Calculated properties

Formula & Case & Theory & Remark & net atomic charge of the reacting O in the TS from Bader analysis [e] & net atomic charge of the reacting Si in the TS from Bader analysis [e] & net atomic charge of the reacting C in the TS from Bader analysis [e] \\
\hline
α-quartz SiO2(0001) with 9.7 F per nm² & etch step (*O)2SiF2 + CF2(g) → (*O)SiF2-CF2-*O (CF2 inserting into the Si-O back bond), 1.44 nm² cell & r2SCAN+rVV10 & charges from the smooth valence density & -1.38 & 3.23 & 1.15 \\